Computed values

When CsAuUS₃ (No. 63) is calculated with r2SCAN+rVV10, the volume is 27.0 Å³ per atom.
We ran hybrid DFT (HSE06) on C₂₄H₂₆Cl₂CoN₄O₁₆ (No. 2) and found that its calculated band gap is 2.81 eV.
We ran r2SCAN+U shifted to the HSE06 gap on SrCo₂(PO₄)₂·2H₂O (No. 12) and found that its refractive index at long wavelengths is 1.69, its electronic permittivity is 2.87, its refractive index at 589 nm is 1.71, its birefringence at long wavelengths is 0.039, its birefringence at 589 nm is 0.041 and its Abbe number is 64.
We ran DFT (r2SCAN) on FePdPt₆ (No. 123) and found that its log moment slope with log volume is 1.03 and its hydrostatic bulk modulus is 247 GPa.
When VOs (No. 221) is calculated with DFT (r2SCAN), the unscreened plasma energy of free electrons is 6.83 eV, the lowest plasmon is 12.14 eV, the sunlight absorbed by an opaque piece is 40 %, the daylight through a 10 nm film is 13 % and the mean interband ε2 from 800 to 2500 nm is 15.
When Ag₅In₂Ga₂ (No. 12) is calculated with DFT (r2SCAN), the mean Bader charge (Ag) is -0.19 e, the mean Bader charge (In) is 0.34 e and the mean Bader charge (Ga) is 0.15 e.
We ran DFT (r2SCAN) on MnNi2ZnN (P4/mmm) and found that its mean interband ε2 from 800 to 2500 nm is 24.
When silicon monotelluride (No. 36) is calculated with GW (G0W0 from r2SCAN), the calculated band gap is 1.19 eV. Measurements on SiTe (amorphous) find an optical gap of 1.24 eV (mobility edge to mobility edge transition, pump-probe reflectivity).
When LaY₂Au₆ (No. 71) is calculated with DFT (r2SCAN), the plasma frequency is 3.84 eV, the rms Fermi velocity is 5.18 ×10⁵ m/s, the resistivity times mean free path is 18.7 ×10⁻¹⁶ Ω m², the lowest plasma frequency is 3.19 eV, the highest plasma frequency is 4.46 eV and the resistivity times mean free path along best axis is 14.5 ×10⁻¹⁶ Ω m².
We ran DFT (r2SCAN) on VFePd2 (P4/mmm) and found that its log moment slope with log volume is 0.77 and its hydrostatic bulk modulus is 172 GPa.
We ran DFT (r2SCAN) on L11 PtAg and found that its resistivity times mean free path along worst axis is 14.6 ×10⁻¹⁶ Ω m².
We ran r2SCAN+rVV10 on Tl2MnCrS4 (Fddd) and found that its electron density of states mass is 1.8 m_e, its effective density of conduction states at 300 K is 6e+19 per cm³, its distance to the next conduction band of its spin is 0.67 eV, its hole mass is 4.6 m_e, its hole density of states mass is 5.1 m_e and its effective density of valence states at 300 K is 2.8e+20 per cm³.
When YHfRu2 (Fm-3m) is calculated with DFT (r2SCAN), the mean Bader basin volume (Y) is 13.2 Å³, the mean Bader basin volume (Hf) is 14.1 Å³ and the mean Bader basin volume (Ru) is 22.4 Å³.
When VWP2 (Pmc21) is calculated with DFT (r2SCAN), the states at the Fermi level per eV per atom of its element (V 3d) is 1.00, the states at the Fermi level per eV per atom of its element (W 5d) is 0.65 and the states at the Fermi level per eV per atom of its element (P 3p) is 0.086.
When La2Pd3AuSb4 (P-4m2) is calculated with DFT (r2SCAN), the states at the Fermi level is 0.32 per eV per atom.
We ran DFT (r2SCAN) on RhCu₃Al₄ (No. 123) and found that its electrons per atom (filled shells, Rh 4d) is 8.6, its band centre from the Fermi level (filled shells, Rh 4d) is -3.47 eV, its electrons per atom (filled shells, Cu 3d) is 9.7, its band centre from the Fermi level (filled shells, Cu 3d) is -4.41 eV, its electrons per atom (filled shells, Al 3p) is 2.4 and its band centre from the Fermi level (filled shells, Al 3p) is -4.76 eV.
When Y₂PdGe₂ (No. 12) is calculated with hybrid DFT (HSE06), the sizes of the largest moments within atomic spheres (Y) is 0.15 μB.
When La2CuPtO6 (P21/m) is calculated with DFT (r2SCAN), the volume is 12.6 Å³ per atom.
When Cs₂VIBr₅ (No. 107) is calculated with r2SCAN+U+rVV10, the mean Bader basin volume (Cs) is 36.5 Å³, the mean Bader basin volume (V) is 9.6 Å³, the mean Bader basin volume (I) is 43.5 Å³ and the mean Bader basin volume (Br) is 36.6 Å³.
When BaRe₂O₈·H₂O (No. 2) is calculated with DFT (r2SCAN), the mean electron mass is 19.00 electron masses.
We ran r2SCAN+rVV10 on C₁₃H₁₅NO₄ (No. 2) and found that its mean Bader charge (C) is 0.38 e, its mean Bader charge (H) is 0.06 e, its mean Bader charge (O) is -1.15 e and its mean Bader charge (N) is -1.22 e.
When Rb₄NaCu₃F₁₂ (No. 139) is calculated with DFT (r2SCAN), the electrons per atom (filled shells, Rb 4p) is 6.0, the band centre from the valence band top (filled shells, Rb 4p) is -8.43 eV, the electrons per atom (filled shells, Cu 3d) is 9.0, the band centre from the valence band top (filled shells, Cu 3d) is -2.79 eV, the electrons per atom (filled shells, F 2p) is 5.7 and the band centre from the valence band top (filled shells, F 2p) is -3.29 eV.
When CaMg₂ (No. 227) is calculated with DFT (r2SCAN), the interband ε2 (3 eV) is 6.2 and the interband ε2 (5 eV) is 2.7.
When MgSb₂Te₄ (No. 166) is calculated with r2SCAN+rVV10, the calculated least direct gap is 0.61 eV and the calculated band gap with spin-orbit coupling is 0.34 eV.